Simulation summary

1. bare TiN(100), reaction MoO2Br2 → MoO2Br* + Br*, 1.16 nm² cell: rev-vdW-DF2//r²SCAN+rVV10 (remark: not checked against measurements) E(adsorbed products) − E(separated reactants) -3.59 eV
2. clean Si(001) 2×1, reaction 2 As (top layer) → As2(g) + a dimer vacancy (desorption of a group V dimer) at the two atoms of one dimer (bare As and bare As), 2.36 nm² cell: HSE06-D3(BJ)//r²SCAN+rVV10 (remark: not checked against measurements; its electronic state is in doubt) E_rxn to fully separated products 5.95 eV
3. the reaction chain-C6* → 2 CCC* on Al-terminated Al3Ta(110), chain-C6: a chain of bare carbon atoms: optB88-vdW//rev-vdW-DF2 (remark: not checked against measurements) reaction energy for separately adsorbed reactants and products -2.44 eV
4. clean Ru(0001), reaction Ru(tmm)(CO)3 → C7H5O3Ru* + H* (by C-H scission; Ru(tmm)(CO)3 = tricarbonyl(trimethylenemethane)ruthenium) at a full inhibitor layer of ethanol (bound by EtOH → C2H5O* + ½ H2; 5.7 per nm²), 1.57 nm² cell: rev-vdW-DF2//r²SCAN+rVV10 (remark: not checked against measurements; the inhibitors move aside, over an unknown barrier) E(adsorbed products) − E(separated reactants) 0.45 eV